{"formula": "amorphous InGaZnO4 with a low mass density of 5.53 g cm⁻³", "case": "nearest metal to an H on metal at an O vacancy holding one H (charge +1)", "xc": "r2SCAN ΔSCF", "remark": "not checked against measurements; a learned potential made the glass; without the cell's charged background, about 0.2 eV higher per unit of positive charge; some sites include a lasting rearrangement of the glass", "lowest Zn 2p chemical shift from the mean zinc binding energy in the defect-free film (4 sites where the atom is zinc) [eV]": 0.43, "shift in Zn 2p core-electron binding energy (ΔCEBE) from the Zn average of the film without defects, maximum of 4 zinc sites [eV]": 0.82}